Computed values

Ti2NbB6 (P6/mmm)
functional: r2SCAN
density: 5.35 g/cm³
energy above competing phases: 6 meV/atom
cohesive energy: 6.89 eV/atom
states at Fermi level: 0.23 per eV per atom

SiTeO5 (Pnma)
functional: r²SCAN+rVV10
density: 4.66 g/cm³
energy above competing phases: 41 meV/atom
cohesive energy: 4.93 eV/atom

AlPO4 (aluminium phosphate) (Pna2_1)
functional: r²SCAN+rVV10
density: 2.05 g/cm³
energy above competing phases: 37 meV/atom
cohesive energy: 5.97 eV/atom
measured: AlPO4 (berlinite, P3121): density = 2.64 g/cm³ (natural crystal)

KIn3Al4Se8 (P1)
functional: r²SCAN+rVV10
density: 4.38 g/cm³
energy above competing phases: 35 meV/atom
cohesive energy: 3.77 eV/atom

FeTiO3 (ferrous titanate) (P-1)
functional: r²SCAN+U
density: 4.74 g/cm³
energy above competing phases: -15 meV/atom
measured: FeTiO3 (rhombohedral, R-3): density = 4.72 g/cm³ (298 K)

Ti2SiO6 (P1)
functional: r2SCAN
density: 3.26 g/cm³
energy above competing phases: 46 meV/atom
cohesive energy: 6.63 eV/atom

NiSc3O6 (P1)
functional: r²SCAN+U
density: 4.26 g/cm³
energy above competing phases: 48 meV/atom

Cd2Sc2O5 (Imma)
functional: r2SCAN
density: 5.57 g/cm³
energy above competing phases: 39 meV/atom
cohesive energy: 5.37 eV/atom

Cu2OCl2 (Fddd)
functional: r²SCAN+U
density: 4.03 g/cm³
energy above competing phases: 0 meV/atom
measured: density = 4080 kg/m³

Ti3ON3 (I-43m)
functional: r2SCAN
density: 4.49 g/cm³
energy above competing phases: 58 meV/atom
cohesive energy: 6.54 eV/atom
states at Fermi level: 0.20 per eV per atom

ScRe3Fe8Be4 (Pm-3m)
functional: r2SCAN
density: 9.41 g/cm³
energy above competing phases: 299 meV/atom
cohesive energy: 4.85 eV/atom
states at Fermi level: 0.43 per eV per atom

Mo2SiO7 (P2_1/m)
functional: r²SCAN+rVV10
density: 4.53 g/cm³
energy above competing phases: 36 meV/atom
cohesive energy: 6.05 eV/atom
states at Fermi level: 0.15 per eV per atom

YNiBi (Pnma)
functional: r2SCAN
density: 9.21 g/cm³
energy above competing phases: 163 meV/atom
cohesive energy: 4.28 eV/atom
states at Fermi level: 0.35 per eV per atom

black dioptase (CuSiO3) (R-3)
functional: r²SCAN+U
density: 2.97 g/cm³
energy above competing phases: 36 meV/atom

Ba2Ti5O9 (P4/mmm)
functional: PBEsol
density: 5.67 g/cm³
energy above competing phases: 43 meV/atom
states at Fermi level: 0.38 per eV per atom

In2SiTe5 (P4_2/m)
functional: r²SCAN+rVV10
density: 5.23 g/cm³
energy above competing phases: 52 meV/atom
cohesive energy: 3.10 eV/atom